DFT results

formula & symmetry & case & theory & remark & mean electron mass [m_e] \\
\hline
Hg2Mg2SeTe3 & Pm & - & r²SCAN & - & 0.11 \\
Sb6S4Te5 & Cm & - & r2SCAN+D3(BJ) & doubtful: the result may have an error that comes from the set-up or the analysis & 0.20 \\
lead(II) oxide & Pnma & two-dimensional (2D) nanosheet, 4 layers & vdW-DF & - & 0.27 \\
ordered WS1.5Te0.5 & P2/m & two-dimensional (2D) nanosheet, 1 layer & HISS & - & 0.41 \\
BiBr6CsLi2 & R-3 & - & r2SCAN+rVV10 & - & 0.81 \\
silicon disulfide & P21/c & - & rVV10 & doubtful & 0.58 \\
Pb3S2Se & Immm & - & LDA & doubtful: the gap is so narrow that the bands may be inverted & 0.12 \\
BiLa3O12Pb2Sn2 & R3 & - & r²SCAN & - & 0.96 \\
magnesium iodide & P3m1 & two-dimensional (2D) nanosheet, 4 layers & HSEsol & - & 0.38 \\
HRhS2 & Pmn21 & - & r2SCAN+D3(BJ) & - & 0.34 \\
Br2Cl2Cs2I2Sn & Fmmm & - & r²SCAN & - & 0.41 \\
Co3O12Te4Zn & P-1 & - & r²SCAN & not the ground state; doubtful & 4.52 \\
WMoS3Te & Cm & - & r2SCAN+D3(BJ) & - & 0.55 \\
PbGeO4 & Pnc2 & - & SCAN & - & 0.13 \\
Br2INa & P63/mmc & - & HSE06 & - & 0.43 \\
NaMgCuF6 & P312 & - & r²SCAN & doubtful & 5.98 \\